Calculated properties

r2SCAN+rVV10 gives CaNiAg (Imma) an E_f of -0.10 eV per atom.

DFT-HSE06 predicts that Ti3Pt4 (I4/mmm) has an E_f of -0.97 eV per atom.

WC predicts that GeTe2 (P-3m1) has an average DOS within approximately ±0.2 eV of the Fermi level of 0.563 states/eV per atom and a ⟨vF⟩ of 10.88 10⁵ m/s.

DFT-HSE06 predicts that CuAlSTe (Cc) (+2% biaxial strain in the (001) plane) has a theoretical Eg of 2.40 eV.

DFT-HSE06 predicts that Mg2InHf3Ir6 (Immm) has a theoretical Eg of 0.00 eV.

DFT-PBEsol predicts that Nb3MoCo2 (Fmm2) (remark: without LO-TO splitting) has a highest-frequency Γ mode without LO–TO splitting of 334 cm-1.

DD-r2SCANH predicts that GaAl2P2Sb (I-4m2) (+3% biaxial strain in the (001) plane, other dimensions held) has a theoretical Eg of 1.76 eV.

SG4 predicts that Pb3MgSnTe5 (R3m) (remark: doubtful) has an electron band mass of 0.17 mₑ.

DFT (LDA) gives K2IClF2 (I4mm) a max. Γ phonon freq. (computed cell) of 366.6 cm-1.

DFT-HSE06 gives W2Ru2CuAl3 (P4mm) a mean atomic volume of 14.5 Å³/atom.

DFT (LDA) gives WNi4 (I4/m) an average DOS within approximately ±0.2 eV of the Fermi level of 0.925 states/eV per atom.

rVV10 predicts that C6Br4O6Ru2 (C2/m) (remark: without LO-TO splitting) has a highest-frequency Γ mode without LO–TO splitting of 2083 cm-1.